First-principles data

| Crystal | Symmetry | Case | Theory | Calculated energy band gap [eV] |
|---|---|---|---|---|
| Ti3Hf | P63/mmc | - | PBEsol+DMFT | 0.00 |
| CdY3Al2 | P4/mmm, no. 123 | - | HISS | 0.00 |
| PdPtSi | P4/mmm, no. 123 | 2 + 2 superlattice | WC | 0.00 |
| SnPbSb2O4Cl2 | Amm2, no. 38 | - | LAK | 2.51 |